Calculated properties

Compound  Symmetry  Case  Functional  Remark  Result
LuAgPb  P-62m  r2SCAN structure  r2SCAN + Boltzmann transport with a constant relaxation time  this method missed its lab check on Hall coefficients for a constant mean free path; so anisotropic that a polycrystal's value can lie far from the mean  ordinary weak-field Hall coefficient at 295 K (negative if electron-like) (field along a) -24.3 ×10⁻¹⁰ m³/C; ordinary weak-field Hall coefficient at 295 K (negative if electron-like) (field along c) 195 ×10⁻¹⁰ m³/C; ordinary weak-field Hall coefficient at 295 K (negative if electron-like) (averaged over directions) 48.9 ×10⁻¹⁰ m³/C
Si-Ge bond breaking by OH⁻(aq) in SiGe modeled as a SiH(SiH3)2-GeH3 cluster  -  3 further explicit waters, etchant at 1 mol/L, associative path  ωB97M-V/SMD//B3LYP-D4  this method missed its lab check  electronic energy of the product complex relative to the separated reactants -96.3 kJ/mol
Br in place of one Al atom in the top plane of the Al/Rh-terminated RhAl(110) surface  -  Br relaxes off the site  r2SCAN+rVV10 on rescaled rev-vdW-DF2 geometries  the same calculation in rev-vdW-DF2 missed its lab check on pure metals  substitution energy (Br taken from gaseous HBr minus ½ H2, Al returned to solid Al) 1.07 eV; segregation energy (from the like site 4.3 Å deep, negative if this site is favored) -5.68 eV
surface-bound C2H5 on the mixed Al/Ir-terminated (110) plane of IrAl  -  1.02 nm² cell  r2SCAN+rVV10//rev-vdW-DF2  not checked against measurements; a forced packing, past saturation  mean formation energy per adsorbate (9.8 per nm², against CH4(g) and H2(g)) 2.07 eV